Within PET-MAD-S 1.6 (machine-learned potential), Y substituting for Sc (site 3 of 3) in Sc3InN4 (Cmmm) (1 in 12) is found to have a substitutional energy of 0.70 eV.
Within r²SCAN+SOC, the SrY$_2$S$_3$(11-20) surface (P-3m1, #164) (5.9 Å film) is found to have a vacuum work function of 2.27 eV.
the MnFe$_2$F$_8$(101) surface (I-42m, #121) (13.0 Å film) was studied in HISS (remark: not the ground state), where its total magnetic moment per atom equals 1.36 μB/atom.
A neutral missing nitrogen atom (site 4 of 6) in TaW$_2$N$_3$ (P3m1, #156) (48-atom cell, from the pure elements) was studied in PBEsol, where its formation energy E$_f$ equals 1.92 eV.
Within r2SCAN, substitutional molybdenum on the manganese site in MnAu$_4$Ag (P4/mmm, #123) (1 in 4) (remark: not the ground state) is found to have a lattice parameter a of 3.454 Å, a length of lattice vector c of 8.752 Å, an average distance from the impurity site to the 10 nearest atoms of 2.851 Å and a change in cell volume per atom of 0.743 %.
Sb substituting for Se (site 2 of 4) in Mg3Cd3S2Se4 (Cm) (1 in 12) was studied in r2SCAN, where its total magnetization of the cell equals 1 Bohr magnetons and its max. atomic spin moment m$_s$ equals 0.314 Bohr magnetons.
Substitutional zinc on the silicon site in CsCl-type CoSi (Pm-3m, #221) (1 in 16) was studied in OFR2, where its density of states within about 0.4 eV of the Fermi energy equals 0.526 states/eV per atom, its spin polarization P close to the Fermi level equals -49.57 %, its total magnetization of the cell equals 12.38 Bohr magnetons and its max. atomic spin moment m$_s$ equals 0.772 Bohr magnetons.
The (110) surface of BaSr3Zn2 (P4mm) (11.1 Å film) was studied in r²SCAN+SOC, where its vacuum work function equals 2.62 eV.
Within rVV10, a sheet of BiSb2Te4 (R-3m) (1 layer) is found to have a vacuum work function of 4.44 eV.
Within mTASK, AuCoS$_2$ (R-3m, #166) is found to have a m$_h$* (harmonic average over directions) of 0.776 mₑ.
The (001) surface of Sr3Si2As4 (C2/c) (9.3 Å film) was studied in mBEEF, where its EA equals 2.93 eV.
Within PBEsol, Cu3AgZn2Ge2Se8 (C2) is found to have a volume of 22.1 A^3/atom.
A neutral missing tellurium atom in a sheet of LaTe$_2$S (32-atom cell) was studied in PBEsol (remark: doubtful), where its vacuum work function equals 4.90 eV.
the HfZr$_2$CN$_2$(110) surface (I4/mmm, #139) (11.4 Å film) was studied in HSE06, where its computed bandgap equals 0.00 eV.
Within HSE06+D3, a sheet of Tl2O2ClBr (Pmm2) (3 layers) is found to have an energy of cleavage of 0.17 J/m^2.
Al$_3$Ga$_2$P$_5$ (Imm2, #44) was studied in MACE-MPA-0 (machine-learned potential), where its bulk modulus B$_0$ equals 89 GPa.